Relaxed structures from a DFT study of interstitial H near the interface of ZrO2/SiO2 on Si(001)

They can include metastable forms and reference structures, such as a clean host or a free molecule. Learned potentials proposed many of the starting structures, and made any amorphous part.

A periodic cell (H9O260Si244Zr66, charge +1), relaxed in HSE06:
579
Lattice="10.8885 10.8885 0 -10.8885 10.8885 0 1.0815 -0.3679 38.1182" pbc="T T T"
O -2.559 8.097 0.225
O -8.035 13.604 0.164
O 2.855 13.601 0.158
O -2.567 18.984 0.221
Si -1.43 9.262 0.302
Si -6.858 14.727 0.311
Si 4.029 14.727 0.301
Si -1.431 20.143 0.291
Si 1.602 1.711 0.443
Si 2.01 7.054 0.433
Si -6.784 9.372 0.45
Si 1.596 12.604 0.434
Si 2.002 17.931 0.394
Si -3.675 6.955 0.52
Si 4.109 9.383 0.464
Si -3.687 17.848 0.523
Si -1.706 3.565 0.643
Si -3.383 12.672 0.598
Si 7.509 12.679 0.597
Si -1.712 14.45 0.641
Si 0.242 8.147 1.586
Si -8.057 10.928 1.648
Si 0.243 19.026 1.571
Si -2.414 10.895 1.747
Si 2.828 10.938 1.651
Si 8.477 10.895 1.737
Si -5.218 13.656 1.683
Si 5.671 13.661 1.678
Si 3.023 16.336 1.734
Si -2.572 5.374 1.832
Si 3.032 5.447 1.752
Si -5.251 8.175 1.765
Si 5.638 8.181 1.778
Si -2.579 16.262 1.826
Si 0.107 2.749 1.875
Si 0.103 13.637 1.873
Si -1.101 6.786 3.029
Si -9.362 9.523 3.023
Si 1.53 9.531 3.032
Si -6.617 12.256 3.005
Si 4.272 12.262 3.005
Si -1.102 17.672 3.02
Si 1.56 4.145 3.095
Si -6.548 6.787 3.145
Si -3.86 9.556 3.074
Si 7.035 9.562 3.075
Si 1.559 15.035 3.088
Si -1.105 1.282 3.212
Si -3.965 4.097 3.181
Si 4.346 6.79 3.158
Si -1.104 12.172 3.215
Si -3.965 14.985 3.182
Si -7.976 8.179 4.407
Si -2.485 8.156 4.399
Si 2.913 8.182 4.413
Si -5.26 10.905 4.41
Si 5.63 10.909 4.409
Si -7.959 13.617 4.405
Si 2.928 13.622 4.403
Si -2.482 19.044 4.396
Si -2.54 2.698 4.458
Si 0.215 5.478 4.468
Si -10.633 10.827 4.518
Si 0.255 10.831 4.525
Si -2.539 13.588 4.46
Si 0.213 16.367 4.462
Si -5.247 5.458 4.558
Si -5.243 16.344 4.565
Si -1.157 4.082 5.796
Si 4.252 4.072 5.83
Si -3.834 6.826 5.828
Si 1.569 6.837 5.806
Si -6.605 9.533 5.785
Si -1.153 9.49 5.822
Si 4.286 9.537 5.786
Si -3.906 12.243 5.803
Si 6.983 12.244 5.804
Si -9.284 12.25 5.812
Si 1.606 12.255 5.813
Si -1.156 14.972 5.796
Si 4.251 14.963 5.828
Si -3.829 17.715 5.83
Si 1.568 17.724 5.802
Si -1.151 20.377 5.82
Si -2.526 10.879 7.14
Si 8.364 10.878 7.138
Si 0.213 2.72 7.156
Si -2.497 5.441 7.188
Si 2.911 5.465 7.162
Si -5.228 8.184 7.162
Si 0.207 8.151 7.191
Si 5.663 8.184 7.162
Si -7.937 10.898 7.185
Si 2.952 10.9 7.185
Si -5.25 13.608 7.165
Si 0.213 13.611 7.157
Si 5.638 13.611 7.164
Si -2.494 16.33 7.19
Si 2.91 16.354 7.161
Si 0.208 19.039 7.189
Si -1.172 1.355 8.5
Si -3.889 4.075 8.523
Si 1.56 4.108 8.515
Si -6.594 6.804 8.516
Si 4.296 6.804 8.515
Si -9.317 9.522 8.524
Si -3.862 9.54 8.527
Si 1.571 9.523 8.523
Si 7.028 9.54 8.527
Si -1.172 12.245 8.499
Si -6.575 12.259 8.55
Si 4.315 12.261 8.549
Si -3.888 14.964 8.522
Si 1.561 14.998 8.515
Si -1.145 6.8 8.561
Si -1.143 17.689 8.562
Si 2.953 2.778 9.863
Si -5.24 5.441 9.887
Si 0.211 5.436 9.911
Si 5.649 5.441 9.886
Si -7.935 8.176 9.886
Si -2.522 8.171 9.904
Si 2.953 8.176 9.884
Si 8.368 8.172 9.905
Si -5.194 10.906 9.898
Si 0.169 10.864 9.853
Si 5.696 10.907 9.896
Si 11.057 10.863 9.854
Si -2.539 13.591 9.881
Si 8.349 13.591 9.881
Si 2.954 13.668 9.863
Si 0.212 16.326 9.913
Si 1.561 1.374 11.099
Si 1.562 12.263 11.098
Si -1.201 4.08 11.223
Si -3.9 6.811 11.245
Si 1.587 6.816 11.244
Si 6.988 6.811 11.246
Si -6.532 9.527 11.228
Si 4.357 9.528 11.225
Si -1.202 14.969 11.223
Si 1.587 17.705 11.246
Si 4.316 4.101 11.296
Si -1.182 9.534 11.289
Si 9.707 9.534 11.291
Si -3.861 12.243 11.314
Si 7.028 12.242 11.314
Si 4.316 14.99 11.298
Si -7.92 10.97 12.428
Si 2.969 10.97 12.427
Si 0.175 2.65 12.461
Si 0.175 13.539 12.459
Si -2.548 5.461 12.6
Si 2.967 5.513 12.633
Si 0.221 8.171 12.603
Si -2.55 16.348 12.601
Si 2.968 16.402 12.636
Si 0.221 19.059 12.605
Si -5.204 8.173 12.664
Si 5.684 8.175 12.661
Si -2.555 10.846 12.723
Si 8.333 10.847 12.726
Si -5.21 13.617 12.685
Si 5.678 13.615 12.684
Si 1.532 4.041 13.734
Si 1.531 14.928 13.735
Si -9.218 9.601 13.771
Si 1.669 9.602 13.768
Si -1.157 6.816 13.957
Si -6.61 12.202 13.954
Si -1.102 12.209 13.953
Si 4.278 12.201 13.954
Si 9.786 12.209 13.958
Si 7.016 15.008 14.05
Si -1.159 17.704 13.957
Si -6.632 6.915 14.085
Si 4.255 6.918 14.079
Si -3.875 15.009 14.055
Si -3.88 9.475 14.178
Si 7.006 9.476 14.178
Si 2.623 2.52 15.096
Si 0.045 5.178 15.091
Si 2.622 13.406 15.096
Si 0.043 16.065 15.091
Si 0.566 0.186 15.188
Si -2.162 2.969 15.218
Si -7.602 8.778 15.243
Si 3.279 8.775 15.243
Si 0.564 11.074 15.186
Si -2.162 13.853 15.218
Si -5.025 5.761 15.349
Si 5.859 5.768 15.349
Si -5.786 10.403 15.252
Si 5.098 10.4 15.254
Si -2.643 7.844 15.499
Si 8.245 7.845 15.498
O 1.565 1.396 15.63
O 1.565 12.282 15.632
O -1.048 4.085 15.697
O -1.049 14.971 15.698
O -3.821 6.763 15.8
O 7.067 6.765 15.803
H 0.826 5.8 16.182
H 0.825 16.69 16.18
O 3.044 3.329 16.442
O 3.046 14.217 16.441
O 0.32 10.252 16.588
O -2.709 13.088 16.557
O 8.171 13.102 16.559
O 0.328 21.145 16.594
O 2.497 8.659 16.714
H -5.508 10.829 16.654
H 5.376 10.827 16.656
O 2.512 19.559 16.719
O 5.135 5.404 16.764
O 5.153 16.271 16.767
O -1.977 8.098 16.992
O -1.973 18.993 16.988
Si 1.293 9.372 17.558
Si 1.303 20.263 17.56
Si 2.588 3.395 17.989
Si 2.586 14.287 17.986
O -4.411 14.434 17.953
O 6.474 14.415 17.998
O -0.847 16.83 18.044
O 1.076 4.008 18.13
O -0.838 5.94 18.05
Si -3.018 13.619 18.05
Si 7.879 13.615 18.061
O 1.071 14.898 18.118
Si 5.319 4.648 18.167
Si -1.093 7.528 18.236
Si 5.322 15.53 18.179
Si -1.085 18.421 18.228
O 0.356 19.149 18.248
O 0.341 8.27 18.26
O -1.656 3.505 18.537
O -1.663 14.392 18.534
O -8.236 12.805 18.614
O 2.647 12.81 18.613
O 3.831 4.211 18.667
Si -0.379 4.519 18.689
O -8.916 10.272 18.732
O 1.972 10.274 18.719
O 3.826 15.103 18.668
Si -0.384 15.407 18.678
O -3.396 12.415 19.036
O 7.534 12.393 19.035
O -4.95 5.571 19.359
O 5.939 5.565 19.352
Si -8.829 11.659 19.56
Si 2.052 11.658 19.551
O -1.859 7.768 19.679
O -1.836 18.68 19.675
O 0.548 12.142 19.946
O 0.558 1.262 19.957
O -4.243 10.121 20.054
O 6.668 10.119 20.061
O -0.172 4.745 20.272
Si -3.361 11.471 20.329
Si 7.553 11.466 20.339
O -0.172 15.634 20.259
O 9.132 11.149 20.593
O -1.779 11.152 20.556
Si -4.515 5.205 20.875
O -7.954 11.495 20.909
O 2.926 11.492 20.9
Si -4.525 16.095 20.872
Si -0.498 11.924 21.129
Si -0.474 1.04 21.153
O -3.066 4.569 21.173
O -3.075 15.466 21.178
Si -1.691 8.007 21.277
Si -1.67 18.912 21.272
Zr -4.911 8.821 21.358
Zr 5.981 8.822 21.357
O -5.622 15.064 21.513
O 5.282 15.059 21.518
O -4.542 6.67 21.586
O 6.343 6.679 21.569
O -0.53 8.973 21.669
O -3.84 12.138 21.715
O 7.062 12.141 21.716
O -0.518 19.879 21.693
O 3.244 5.783 21.758
O 3.255 16.669 21.768
Zr -1.163 4.485 21.887
Zr -1.163 15.371 21.872
O -0.839 2.424 21.983
O -6.748 8.253 21.998
O 4.133 8.259 21.963
O -0.854 13.31 21.959
O -1.56 6.606 22.141
O -3.042 8.577 22.081
O 7.857 8.576 22.073
O -1.541 17.502 22.121
O 2.83 3.172 22.239
O 1.541 7.708 22.246
O 2.851 14.061 22.235
Si 3.874 4.384 22.269
Si 3.895 15.275 22.279
O 1.55 18.594 22.266
O 0.23 0.322 22.432
O 0.177 11.189 22.412
Si 3.011 7.21 22.459
Si 3.017 18.088 22.485
O -5.487 10.28 22.666
O 5.392 10.293 22.656
Zr -7.773 11.949 22.822
Zr 3.13 11.943 22.808
Zr 0.685 9.25 23.199
O 0.395 15.702 23.23
Zr 0.702 20.138 23.224
O 0.398 4.806 23.262
Zr -3.316 6.643 23.403
O -8.289 9.987 23.387
O 2.587 9.982 23.365
Zr -3.291 17.542 23.371
Zr -4.323 11.767 23.607
Zr 6.581 11.766 23.607
O -6.032 12.829 23.679
O 4.872 12.83 23.672
O 1.604 12.723 23.818
O 1.626 1.854 23.885
O 3.85 4.608 23.927
O -4.423 5.031 23.947
O 3.857 15.491 23.934
O -4.412 15.927 23.905
O -2.036 4.886 24.029
Zr -0.455 12.45 24.038
O -2.031 15.785 24.013
Zr -0.442 1.575 24.061
O 3.34 7.23 24.129
O 5.89 7.635 24.115
O -2.482 12.9 24.095
O 8.422 12.9 24.111
O -5.006 7.622 24.158
Zr -6.445 9.213 24.232
Zr 4.436 9.229 24.218
Zr 1.851 14.733 24.248
O 3.342 18.104 24.151
Zr 1.856 3.861 24.292
Zr -0.483 6.035 24.844
O 0.563 7.851 24.768
O -0.254 10.642 24.841
Zr -0.463 16.934 24.819
O 0.573 18.745 24.789
O -2.173 7.445 24.886
O 10.641 10.65 24.851
O -2.169 18.349 24.86
Zr 5.061 5.954 25.045
O -4.659 10.173 24.993
O 6.229 10.172 24.983
Zr -3.372 14.525 25.12
Zr 7.507 14.522 25.145
Zr 5.027 16.83 25.106
O -7.18 11.23 25.234
O 3.711 11.208 25.202
O 0.116 3.098 25.396
O 0.109 13.971 25.35
O 1.372 5.513 25.582
O -4.325 12.591 25.626
O 6.571 12.585 25.624
O 1.373 16.384 25.555
Zr -6.355 13.089 25.844
Zr 4.529 13.089 25.817
O 2.709 13.92 25.992
O -5.287 14.928 26.022
O 2.719 3.084 26.088
Zr 2.127 7.363 26.09
O -7.184 8.775 26.142
O 3.709 8.773 26.134
O 5.584 14.91 26.061
Zr 2.139 18.212 26.141
O 6.699 6.287 26.433
O -4.194 6.276 26.461
O 3.762 6.034 26.582
O -2.274 9.76 26.643
O 8.605 9.779 26.628
O 3.748 16.924 26.643
O -1.115 6.001 26.723
O -1.113 16.905 26.696
Zr -2.59 7.576 26.897
Zr 8.304 7.594 26.869
Zr -0.364 10.444 26.909
Zr 10.524 10.435 26.915
Zr -4.072 10.649 26.865
Zr 6.806 10.658 26.86
O 1.478 0.804 27.026
O -2.907 3.752 27.047
O 1.274 9.134 27.004
Zr -7.859 10.47 27.05
Zr 3.033 10.475 27.038
O 1.476 11.682 27.004
O -2.894 14.64 27.027
O 1.283 20.032 27.02
O -0.944 1.476 27.181
O -0.951 12.365 27.169
Zr 0.937 13.627 27.25
Zr 0.925 2.741 27.289
O -6.162 11.781 27.485
O 4.71 11.787 27.467
O -4.39 8.832 27.698
O 6.491 8.839 27.694
Zr -4.374 15.795 27.977
Zr 6.488 15.801 28.02
O -0.915 18.837 28.133
O 1.939 6.888 28.169
O -0.911 7.915 28.178
O 1.885 17.765 28.194
O -3.613 12.029 28.301
O 7.252 12.021 28.314
O -0.5 14.827 28.324
O -0.517 3.917 28.352
Zr 3.365 5.474 28.457
Zr -1.992 13.389 28.546
Zr 8.866 13.374 28.543
O -5.984 14.533 28.523
O 2.244 14.65 28.452
O 2.167 3.855 28.602
O 4.903 14.554 28.601
Zr 3.346 16.36 28.643
O -2.878 6.184 28.683
O -2.869 17.07 28.658
Zr -0.948 5.867 28.912
Zr -0.935 16.774 28.87
O -5.691 6.387 28.99
O 5.185 6.375 28.957
O -8.098 9.683 29.04
O 2.787 9.679 29.019
O -0.266 10.33 29.011
O 10.605 10.337 29.019
Zr 0.831 8.511 29.13
Zr 0.824 19.41 29.134
Zr -5.271 12.764 29.329
Zr 5.586 12.769 29.348
O 0.911 1.847 29.549
Zr -5.095 8.312 29.541
Zr 5.76 8.329 29.53
O 0.871 12.771 29.531
O -3.609 14.342 29.55
O 7.287 14.345 29.565
O -5.461 10.481 29.809
O 5.39 10.473 29.807
O -7.146 12.378 30.039
O 3.712 12.389 30.034
O 0.217 6.915 30.267
O 0.143 17.848 30.259
Zr 2.342 2.878 30.396
O -1.663 12.746 30.433
O 9.251 12.758 30.435
Zr 2.329 13.85 30.359
O 2.858 15.987 30.522
O 3.28 5.182 30.584
O -3.494 8.212 30.55
O 7.344 8.197 30.562
Zr -7.247 10.34 30.684
Zr 3.595 10.354 30.679
Zr -0.018 11.372 30.746
H 4.214 5.242 30.824
Zr 10.858 11.345 30.764
O -1.374 4.684 30.942
O -1.356 15.515 30.931
O 0.911 9.36 31.041
O -6.436 8.474 31.071
O 4.42 8.467 31.072
O 0.889 20.254 31.053
O -5.087 13.437 31.411
O 5.834 13.378 31.415
Zr -2.988 14.138 31.568
Zr 7.903 14.128 31.57
O 1.092 3.877 31.718
O 1.922 0.905 31.791
O 1.934 11.744 31.772
O 1.049 14.569 31.848
Si -0.323 4.561 32.143
Si -3.18 8.414 32.12
Si 7.68 8.408 32.127
O 3.507 14.278 32.225
Si -0.319 15.378 32.151
O 3.459 3.38 32.292
O -3.814 4.92 32.287
O -3.838 15.836 32.256
Zr 0.248 18.769 32.334
O -1.707 7.876 32.369
Zr 0.271 7.91 32.35
O -1.029 10.98 32.446
O 2.41 18.1 32.433
O -1.744 18.746 32.382
O 2.415 7.194 32.46
O -3.441 9.955 32.501
O 7.424 9.952 32.502
O 9.844 10.952 32.451
Zr 2.507 16.068 32.645
Si -6.079 13.489 32.705
Si 4.817 13.482 32.688
Zr 2.487 5.198 32.763
O -7.708 9.844 32.849
O -3.099 12.595 32.784
O 7.814 12.595 32.801
O 0.332 16.709 32.776
O 0.31 5.854 32.865
O -4.357 7.583 32.946
O 3.183 9.836 32.878
O 6.487 7.589 32.963
O -6.639 11.997 33.043
O 4.238 12 33.046
O 4.725 5.935 33.149
Si -2.496 11.14 33.103
Si 8.38 11.126 33.112
O -1.03 3.568 33.246
Zr -6.831 7.955 33.163
Zr 4.078 7.978 33.159
Si -8.155 11.367 33.161
Si 2.726 11.368 33.162
O 4.747 16.844 33.166
Si -4.497 5.942 33.302
Si 6.376 5.937 33.304
O -1.112 14.483 33.28
O -5.467 14.187 34.042
O 5.418 14.182 34.03
O 0.293 8.733 34.144
O 0.273 19.598 34.129
O 1.931 0.766 34.496
O 1.913 11.673 34.486
O 2.421 16.114 34.598
O 2.418 5.219 34.675
O -3.685 5.838 34.709
O -2.633 10.967 34.724
O 8.241 10.952 34.731
O -3.7 16.716 34.706
Si -0.872 3.424 34.914
Si -0.897 14.322 34.937
O 3.431 7.616 35.011
O 3.396 18.516 35.005
O 0.647 2.867 35.279
O 0.624 13.764 35.285
O -1.619 7.45 35.444
O -2.093 13.388 35.446
O 8.817 13.378 35.411
O -1.644 18.341 35.442
O 3.491 2.512 35.522
O -1.242 4.894 35.46
O 3.484 13.406 35.517
O -1.259 15.79 35.495
Si 1.968 1.919 35.648
Si -0.144 8.153 35.583
Si 1.955 12.824 35.64
Si -5.775 13.666 35.577
Si 5.107 13.671 35.565
Si 2.427 17.353 35.639
Si -0.155 19.021 35.57
Si -2.387 6.043 35.677
Si 2.449 6.493 35.687
Si 7.821 12.135 35.75
O -4.681 12.451 35.708
O 6.212 12.463 35.703
Si -2.409 16.936 35.686
Si -3.07 12.128 35.759
O 0.949 7.02 35.943
O 0.921 17.872 35.917
O -0.1 9.228 36.821
O -5.457 14.669 36.82
O 5.427 14.672 36.812
O -0.097 20.097 36.809
O 1.885 1.223 37.103
O 2.87 5.911 37.132
O 1.878 12.122 37.095
O 2.858 16.789 37.095
O -2.998 5.971 37.175
O 8.168 11.694 37.25
O -3.034 16.877 37.178
O -2.729 11.672 37.257
H -0.16 3.619 37.423
H -5.059 9.58 37.356
H 5.836 9.585 37.368
H -0.161 14.502 37.424
O -6.788 7.877 38.087
O 4.103 7.888 38.106
